First-principles data

| crystal | symmetry | method | electron effective mass m* [m_e] |
|---|---|---|---|
| monoclinic Sc<sub>2</sub>ZnSnN<sub>4</sub> | Pm | HSE12s | 0.23 |